Computed values

[HSE06 hybrid DFT] CaZn2Si2 in I4/mmm, (100) surface plane, slab thickness = 8.3 Å (remark: doubtful): density of states within about 0.2 eV of the Fermi level = 0.260 states/eV per atom
[DFT (PBEsol)] LaPdHg in P-62m, (10-10) surface plane, slab thickness = 6.7 Å: surface energy = 1.20 J/m²
[HISS] iridium monoboride in P4/nmm, (100) surface plane, slab thickness = 12.8 Å: work function = 5.06 eV
[DFT (PBEsol)] In3GaAs4 in Cm, Pb(Ga) (site 1 of 2), site fraction 1/6 (remark: doubtful): net spin moment of the cell = 0.374 μB, largest spin moment on one atom = 0.044 μB
[DFT (PBEsol)] K2Cu3Ge5O14 in P-1, In substituting for Ge (site 3 of 3), 1 in 5: substitution energy = 1.74 eV
[AM05] MnRu3Ga2 in P2/m: density of states within about 0.4 eV of the Fermi level = 0.735 states/eV per atom, spin polarisation near the Fermi level = 19.81 %, largest spin moment on one atom = 2.742 μB
[HISS] In6P5As in C2, (100) surface plane, slab thickness = 6.3 Å: electron affinity = 4.42 eV
[r2SCAN meta-GGA] MoAl4 in Cm: density of states within about 0.4 eV of the Fermi level = 0.326 states/eV per atom
[HSE06 hybrid DFT] SrCaY4O8 in F-43m: bulk modulus = 118 GPa
[PBEsol+U] Al2MoO6 in P42/mnm: electron effective mass = 0.98 electron masses
[DFT (PBEsol)] GeSiO4 in P21/c, Vac(Ge)^0, 36 atoms per supercell (remark: doubtful: the moment doesn't fit the electron count, so bands are partly filled on this k-mesh): net spin moment of the cell = 3.218 μB, largest spin moment on one atom = 0.370 μB
[r2SCAN meta-GGA] Mg3Ga in P-6m2, (11-20) surface plane, slab thickness = 9.5 Å: mean distance to the nearest neighbour = 2.885 Å, distance between the film's outermost nuclei = 8.049 Å, shortest distance between two atoms = 2.797 Å
[DFT-LDA] Y2Rh2Zn in Immm: calculated band gap = 0.00 eV
[r2SCAN meta-GGA] NbCo2Te3 in P21/m, Co(i)^0, 24 atoms per supercell: density of states within about 0.4 eV of the Fermi level = 0.410 states/eV per atom, spin polarisation near the Fermi level = -46.82 %, net spin moment of the cell = 11.72 μB, largest spin moment on one atom = 1.924 μB
[HSE06 hybrid DFT] Cu2InGaSe2Te2 in C2, (100) surface plane, slab thickness = 8.8 Å: calculated smallest direct gap = 1.781 eV
[r2SCAN+rVV10] elemental silicon-III, Be(Si), site fraction 1/64: substitution energy = 1.36 eV
[r2SCAN+D3(BJ)] Ta2MoWSe8 in Pm: formation energy = -0.79 eV per atom
[DFT (PBEsol)] Hf2NiZnN in P4/nmm, (100) surface plane, slab thickness = 10.2 Å: surface energy = 1.83 J/m²
[r2SCAN meta-GGA] Sr2OsRhO6 in R-3: onset of strong absorption (10 per μm) = 1.351 eV, reflectance at 589 nm = 39.50 %, refractive index at 589 nm = 2.359, extinction coefficient at 589 nm = 2.077, refractive index at 193 nm = 1.705, extinction coefficient at 193 nm = 0.860
[HSE06 hybrid DFT] NiAl8 in I4/mmm, Ni(Al)^0 (next to 11 Al and 1 Ni), Ni-rich limit, 27-atom supercell (remark: doubtful: it includes the strain energy of another functional's geometry): formation energy = -1.05 eV
[mBEEF] rock-salt zirconium(III) nitride, Li(Zr), 3.7% Li substitution: density of states within about 0.4 eV of the Fermi level = 0.279 states/eV per atom
[r2SCAN+SOC] tungsten diphosphide in C2/m, Nb(W), site fraction 1/12: density of states within about 0.4 eV of the Fermi level = 0.320 states/eV per atom
[HSE06 hybrid DFT] NiAu4Cu5 in P4/mmm, (101) surface plane, slab thickness = 11.0 Å (remark: doubtful: it includes the strain energy of another functional's geometry): surface energy = 1.32 J/m²
[HSE06 hybrid DFT] Ir4Co5, (110) surface slab, ≈11-Å-thick layer, film plane {100} in the underlying cubic frame, outermost Co exchanged for Ni: density of states within about 0.2 eV of the Fermi level = 0.368 states/eV per atom, spin polarisation near the Fermi level = 17.91 %, largest spin moment on one atom = 2.175 μB
[OFR2] Cu3Ru3Nb2 in P-3m1 (remark: doubtful: it includes the strain energy of another functional's geometry): formation energy = -0.10 eV per atom
[DFT (PBEsol)] TaW5Mo3 in P-1, Nb(Ta), site fraction 1/4: substitution energy = 0.14 eV
[HSEsol] Zr4Se3S in I4mm: calculated band gap = 0.00 eV
[DFT-LDA] CsYSnCl6 in P312, (11-20) surface, 7.2 Å film: ionization energy = 6.91 eV
[PET-MAD-S 1.6+D3(BJ) (machine-learned potential)] WMoS3Te in Cm: volume = 19.7 Å³ per atom
[vdW-DF-C09] TaSn3Se8 in P-3m1, neutral Se-on-Sn antisite (site 2 of 2), 36-atom cell, from the pure elements (remark: doubtful: it includes the strain energy of another functional's geometry): formation energy = 1.51 eV
[r2SCAN+D4] K2BaThS4 in P2/m, Br(S) (next to 2 Ba, 3 K and 1 Th), site fraction 1/16 (remark: doubtful: the moment doesn't fit the electron count, so bands are partly filled on this k-mesh): net spin moment of the cell = 0.667 μB, largest spin moment on one atom = 0.057 μB
[DFT (PBEsol)] Ca2AlTaO6 in P21/c, (010) surface plane, slab thickness = 5.4 Å: calculated smallest direct gap = 3.436 eV